r²SCAN with the gap of HSE06, with independent particles run on Ge2Sb2S7 (Fdd2) finished: film's extinction coefficient k at 193 nm = 1.32, film's refractive index n at 193 nm = 2.30
r²SCAN with the gap of HSE06, with independent particles run on BiCdO2Br (Pnma) finished: film's extinction coefficient k at 193 nm = 1.21, film's refractive index n at 193 nm = 2.43
r²SCAN+rVV10, with independent particles run on SnTaS2 (P6_3/mmc, no. 194) finished: film's extinction coefficient k at 193 nm = 2.19, film's refractive index n at 193 nm = 1.90, thickness for an optical density of 3 at 193 nm = 48 nm
r²SCAN with the gap of HSE06, with independent particles run on chalcopyrite silver thioaluminate finished: film's extinction coefficient k at 193 nm = 1.32, film's refractive index n at 193 nm = 2.61
r²SCAN with the gap of HSE06, with independent particles run on GeBrCl (P3m1, no. 156) finished: film's extinction coefficient k at 193 nm = 2.05, film's refractive index n at 193 nm = 1.96
r²SCAN+U with the gap of HSE06, with independent particles run on columbite-type NiV2O6 (Pbcn) finished: film's extinction coefficient k at 193 nm = 1.43, film's refractive index n at 193 nm = 2.02
r²SCAN+rVV10 with the gap of HSE06, with independent particles run on Na3Se4 (P1, no. 1) finished: film's extinction coefficient k at 193 nm = 1.12, film's refractive index n at 193 nm = 2.19
r²SCAN, with independent particles run on ReRuB4 (Pmma) finished: film's extinction coefficient k at 193 nm = 2.34, film's refractive index n at 193 nm = 2.16, thickness for an optical density of 3 at 193 nm = 45 nm
r²SCAN with the gap of HSE06, with independent particles run on ScGaTi2Ta2O12 (Cmm2, no. 35) finished: film's extinction coefficient k at 193 nm = 0.96, film's refractive index n at 193 nm = 2.46
r²SCAN+rVV10, with independent particles run on Ta4GeC3 (P6_3/mmc, no. 194) finished: film's extinction coefficient k at 193 nm = 2.11, film's refractive index n at 193 nm = 2.11
r²SCAN, with independent particles run on HfWNi2B2 (Pmn2_1, no. 31) finished: film's extinction coefficient k at 193 nm = 2.12, film's refractive index n at 193 nm = 2.07, thickness for an optical density of 3 at 193 nm = 50 nm
r²SCAN, with independent particles run on Ta3WNi4B4 (Pmn2_1, no. 31) finished: film's extinction coefficient k at 193 nm = 2.16, film's refractive index n at 193 nm = 2.15, thickness for an optical density of 3 at 193 nm = 48 nm
r²SCAN, with independent particles run on SrAg4In8 (I4/mmm, no. 139) finished: film's extinction coefficient k at 193 nm = 1.55, film's refractive index n at 193 nm = 0.56, thickness for an optical density of 3 at 193 nm = 76 nm
r²SCAN, with independent particles run on Ir4Ge5Te3 (P1, no. 1) finished: film's extinction coefficient k at 193 nm = 2.57, film's refractive index n at 193 nm = 1.60, thickness for an optical density of 3 at 193 nm = 42 nm
r²SCAN with the gap of HSE06, with independent particles run on CaSe2 (Pa-3) finished: film's extinction coefficient k at 193 nm = 1.19, film's refractive index n at 193 nm = 2.04
r²SCAN, with independent particles run on Ag6SnBi (Pmm2, no. 25) finished: film's extinction coefficient k at 193 nm = 1.44, film's refractive index n at 193 nm = 0.98
r²SCAN, with independent particles run on Mo2SiAs (P-6m2) finished: film's extinction coefficient k at 193 nm = 2.46, film's refractive index n at 193 nm = 2.61, thickness for an optical density of 3 at 193 nm = 41 nm
r²SCAN with the gap of HSE06, with independent particles run on In4GaN5 (Cmc21) finished: film's extinction coefficient k at 193 nm = 1.24, film's refractive index n at 193 nm = 2.25
r²SCAN, with independent particles run on aluminium diboride (P6/mmm, no. 191) finished: film's extinction coefficient k at 193 nm = 2.38, film's refractive index n at 193 nm = 2.56, thickness for an optical density of 3 at 193 nm = 43 nm
r²SCAN, with independent particles run on LaIr2B2 (Fddd, no. 70) finished: film's extinction coefficient k at 193 nm = 1.87, film's refractive index n at 193 nm = 2.19, thickness for an optical density of 3 at 193 nm = 56 nm
r²SCAN+rVV10, with independent particles run on Re2AgB3 (P-3m1, no. 164) finished: film's extinction coefficient k at 193 nm = 2.17, film's refractive index n at 193 nm = 1.98, thickness for an optical density of 3 at 193 nm = 49 nm
r²SCAN+U with the gap of HSE06, with independent particles run on CrTi2V2O8 (Pc, no. 7) finished: film's extinction coefficient k at 193 nm = 1.09, film's refractive index n at 193 nm = 2.20
r²SCAN+rVV10, with independent particles run on Hf4GeN3 (P63/mmc) finished: film's extinction coefficient k at 193 nm = 1.49, film's refractive index n at 193 nm = 2.16
r²SCAN+rVV10 with the gap of HSE06, with independent particles run on ZnIn2SnN4 (I-4, no. 82) finished: film's extinction coefficient k at 193 nm = 1.04, film's refractive index n at 193 nm = 2.49
r²SCAN, with independent particles run on Y2Ir3Ge5 (Ibam, no. 72) finished: film's extinction coefficient k at 193 nm = 2.28, film's refractive index n at 193 nm = 2.23, thickness for an optical density of 3 at 193 nm = 46 nm
r²SCAN, with independent particles run on LuYPt6 (Fm-3m, no. 225) finished: film's extinction coefficient k at 193 nm = 2.10, film's refractive index n at 193 nm = 1.32
r²SCAN+U with the gap of HSE06, with independent particles run on LuCu2O4 (I4_1/a, no. 88) finished: film's extinction coefficient k at 193 nm = 0.59, film's refractive index n at 193 nm = 1.60
r²SCAN with the gap of HSE06, with independent particles run on ordered Ga0.5Al0.5I2 (P2_12_12_1, no. 19) finished: film's extinction coefficient k at 193 nm = 1.17, film's refractive index n at 193 nm = 2.14
r²SCAN+rVV10, with independent particles run on Nb5SiSb2 (Pnma, no. 62) finished: film's extinction coefficient k at 193 nm = 2.34, film's refractive index n at 193 nm = 2.03, thickness for an optical density of 3 at 193 nm = 45 nm
r²SCAN, with independent particles run on Fe4Pd5 (I4/mmm, no. 139) finished: film's extinction coefficient k at 193 nm = 1.68, film's refractive index n at 193 nm = 1.07
r²SCAN, with independent particles run on PrReOsSi2 (I-4m2, no. 119) finished: film's extinction coefficient k at 193 nm = 2.18, film's refractive index n at 193 nm = 2.40, thickness for an optical density of 3 at 193 nm = 47 nm
r²SCAN, with independent particles run on La2B5 (P2_1/c, no. 14) finished: film's extinction coefficient k at 193 nm = 1.84, film's refractive index n at 193 nm = 1.74, thickness for an optical density of 3 at 193 nm = 58 nm